SiH3 adsorbed on a silicon-terminated TaSi2(10-12) slab precovered with 6.5 iodine atoms per nm², 1.53 nm² surface supercell by RPBE//rev-vdW-DF2 (remark: the same calculation in rev-vdW-DF2 missed its lab check on clean surfaces; the surface itself rearranges; the layer rearranges into a higher form than its reference, and a lower one may exist; an adsorbed state may be short-lived; the search may have missed a lower arrangement of the layer) => E_form using SiH4 gas and H2 gas as references 1.28 eV, ΔE_ads relative to the clean surface (positive = weaker adsorption) 1.65 eV
O vacancy in the vicinity of the a-SiO2/a-La2O3 interface, distance to interface 2 = 0.1 Å, in a-SiO2, neighbors 2 × La, 1 × Si, EF − E_VBM(a-La2O3) = 0, μ from the O2 molecule by r2SCAN (remark: one site in one model; a nearby site is lower; a lower state of another sort isn't counted; includes a wider rearrangement of the stack; not converged with the cell's size; not checked against measurements) => E_f (q = +2) 0.59 eV
CHCHCH adspecies on the Al termination of NiAl(100) by rev-vdW-DF2 (remark: this method missed its lab check) => E_form using CH4 gas and H2 gas as references 1.73 eV
Al(C2H5) adsorbed on Al/Cu-terminated θ-CuAl2(101) by optB88-vdW//rev-vdW-DF2 (remark: the same calculation in rev-vdW-DF2 missed its lab check) => E_form (ref. Al(s), CH4(g), H2(g)) 0.85 eV
CHCCCHCCHO/Ir(100) by optB88-vdW//rev-vdW-DF2 (remark: the same calculation in rev-vdW-DF2 missed its lab check) => formation energy taking CH4(g), H2O(g) and H2(g) as reference states 5.93 eV
F_O defect in a-In-Ga-Zn-O with a cation ratio of In:Ga:Zn = 5:1:6, EF at CBM, vs. ½F2 and ½O2, original O-site coordination: 1 Ga (1.84 Å) + 2 In (2.06, 2.16 Å) by HISS (remark: a learned potential made the glass; not checked against measurements; one site in one model; includes a lasting rearrangement of the glass) => E_f (q = +1) -0.64 eV
Al(CH3)2(ads) on (Al,Co)-terminated CoAl(110) with CH2CHCH2(ads) already present at 3.3 nm⁻², 0.91 nm² surface supercell by rev-vdW-DF2 (remark: this method missed its lab check on clean surfaces) => E_form (ref. Al(s), CH4(g), H2(g)) -0.03 eV
atomic O on PF3-precovered Ru(0001) (2.9 PF3/nm²), 1.02 nm² surface supercell by RPBE//rev-vdW-DF2 (remark: the same calculation in rev-vdW-DF2 missed its lab check on clean surfaces) => E_form using H2O gas and H2 gas as references -0.05 eV, ΔE_ads relative to the clean surface (positive = weaker adsorption) 0.13 eV
atomic H adsorbed on Al-terminated RuAl(100) precovered with 14.9 Al per nm², 1.07 nm² surface supercell by rev-vdW-DF2 (remark: this method missed its lab check on clean surfaces; the layer is metastable) => ΔE_form, H2(g) reference -0.16 eV, ΔE_ads relative to the clean surface (positive = weaker adsorption) 0.04 eV
HCOO on F/Mo(321) at an F precoverage of 10.8 atoms/nm², 1.11 nm² surface supercell by r²SCAN+rVV10//rev-vdW-DF2 (remark: the same calculation in rev-vdW-DF2 missed its lab check on clean surfaces) => formation energy taking H2O(g), CH4(g) and H2(g) as reference states 1.09 eV, ΔE_ads relative to the clean surface (positive = weaker adsorption) 1.48 eV
CF3C(O)CC(CF3)O adsorbed on Rh(100) by rev-vdW-DF2 (remark: this method missed its lab check) => formation energy w.r.t. H2O(g) + CH4(g) + HF(g) + H2(g) 8.13 eV
C on Si's site near the interface of nitrided SiO2 on the polar faces of 4H-SiC, 1.1 Å into the 4H-SiC from interface 2, the C face, (000-1), of 4H-SiC against nitrided SiO2, at a site bonded to 2 C + 2 N, Fermi level at the VBM of 4H-SiC, against graphite and Si by HSE06 (remark: one site in one model; includes a wider rearrangement of the stack; its rebonding leaves an atom further out short of a bond; not checked against measurements) => E_f (q = +1) 3.94 eV
O vacancy near the Al2O3/As-terminated In0.5Ga0.5As(001) interface, 3.0 Å into the amorphous Al2O3 from interface 2, the lower As-terminated (001) face of In0.5Ga0.5As against Al2O3, at a site bonded to 3 Al, Fermi level at the VBM of In0.5Ga0.5As, against O2 molecules by HSE06 (remark: one site in one model; includes a wider rearrangement of the stack; not checked against measurements) => E_f (q = 0) 6.32 eV
CN adsorbed on Si-terminated HfSi(210) (axes b < c < a) by rev-vdW-DF2 (remark: this method missed its lab check) => formation energy taking CH4(g), NH3(g) and H2(g) as reference states 1.80 eV
Hf on Zn's site near the interface of amorphous HfO2 on amorphous InGaZn4O7, 7.0 Å into the amorphous InGaZn4O7 from interface 1, at a site bonded to 4 O, Fermi level at the VBM of amorphous InGaZn4O7, against hcp Hf and hcp Zn by HSE06 (remark: one site in one model; a hybrid's energy for a metal is a doubtful reference; not checked against measurements) => E_f (q = +2) -10.05 eV
nitrogen substituting for oxygen near the interface of amorphous Al2O3 on amorphous InGaZn4O7, 5.2 Å into the amorphous Al2O3 from interface 1, at a site bonded to 3 Al, Fermi level at the VBM of amorphous InGaZn4O7, against N2 molecules and O2 molecules by HSE06 (remark: one site in one model; not checked against measurements) => E_f (q = +1) 2.85 eV, E_f (q = 0) 4.96 eV, E_f (q = -1) 7.00 eV
In interstitial near the amorphous Al2O3/amorphous InGa3Zn2O8 interface, 2.8 Å into the amorphous InGa3Zn2O8 from interface 1, bonded to 6 O at charge +3, bonded to 1 Ga + 3 O at charge +1, Fermi level at the VBM of amorphous InGa3Zn2O8, against tetragonal In by r2SCAN (remark: one site in one model; includes a wider rearrangement of the stack; not converged with the cell's size; not checked against measurements) => E_f (q = +3) -4.63 eV
substitutional chlorine impurity (Cl_O) in amorphous InGaZnO4 prepared by melt quenching at 270 K/ps, averaged over sites, EF = CBM, ½Cl2 and ½O2 references by HISS (remark: a learned potential made the glass; not checked against measurements) => E_f (q = +1) 2.34 eV
Co/Si-terminated CoSi2(110) with adsorbed CH3N(CH3)CHCH by RPBE//rev-vdW-DF2 (remark: the same calculation in rev-vdW-DF2 missed its lab check) => formation energy taking CH4(g), NH3(g) and H2(g) as reference states 4.67 eV
interstitial fluorine in amorphous indium gallium zinc oxide (In:Ga:Zn = 2:2:1), mean over 4 sites with 2 In + 1 Zn around the defect's anion, Fermi level at the conduction band minimum, against ½F2 by HSE06 (remark: a learned potential made the glass; not checked against measurements) => E_f (q = -1) -3.53 eV
interstitial H near the interface of amorphous HfO2 on amorphous SiO2, 4.0 Å into the amorphous HfO2 from interface 1, bonded to 1 O at charge +2, bonded to 3 Hf at charge -1, Fermi level at the VBM of amorphous HfO2, against H2 molecules by HISS (remark: one site in one model; its depth differs with its charge; not checked against measurements) => E_f (q = -1) 5.44 eV
O interstitial in an amorphous In-Zn mixed oxide (In:Zn = 1:3 by moles of metal), at a site where it rests at charge 0 as a peroxide ion, with O bonded to Zn at 2.01 Å, Zn at 2.09 Å, In at 2.21 Å, and O bonded to Zn at 1.97 Å, In at 2.15 Å, Fermi level at the conduction band minimum, against ½O2 by HSE06 (remark: a learned potential made the glass; not checked against measurements, and a related check on crystals missed; one site in one model) => E_f (q = 0) 0.74 eV, E_f (q = -2) -0.17 eV
SiH3SiHSiH3 adsorbed on Ni/Si-terminated NiSi(111) precovered with 8.6 CO per nm², 1.16 nm² cell by optB88-vdW//rev-vdW-DF2 (remark: the same calculation in rev-vdW-DF2 missed its lab check on clean surfaces; the layer rearranges into a higher form than its reference, and a lower one may exist) => E_form using SiH4 gas and H2 gas as references 0.24 eV, ΔE_ads relative to the clean surface (positive = weaker adsorption) 1.43 eV
SiH3 on the Si-terminated PtSi(011) surface (axes b < a < c) with a precoverage of 17.7 Pt per nm², 1.58 nm² surface supercell by optB88-vdW//rev-vdW-DF2 (remark: the same calculation in rev-vdW-DF2 missed its lab check on clean surfaces; a bond is so stretched that an adsorbate may be little more than its pieces) => E_form using SiH4 gas and H2 gas as references -1.66 eV, ΔE_ads relative to the clean surface (positive = weaker adsorption) -0.76 eV